Simulation summary

At the harmonic transition-state theory on optB88-vdW//rev-vdW-DF2 level, the reaction cyclo[C(CH2)CHCHCHCH]* + O* → cyclo[C(CH)CHCHCHCH]* + OH* on Ru(0001) (remark: the same calculation in rev-vdW-DF2 missed its lab check on barriers) shows a log10 of the forward rate constant in s⁻¹ (200 °C, per site at unit coverages) of -5.4, a log10 of the forward rate constant in s⁻¹ (300 °C, per site at unit coverages) of -2.1, a log10 of the forward rate constant in s⁻¹ (400 °C, per site at unit coverages) of 0.2 and a log10 of the backward rate constant in s⁻¹ (300 °C, per site at unit coverages) of 5.7.
At the r2SCAN+rVV10//rev-vdW-DF2 level, the reaction COOH* → CO* + OH* on Al-terminated Al3Ti(110) (remark: not checked against measurements) shows a reaction energy (each species adsorbed separately) of -1.21 eV.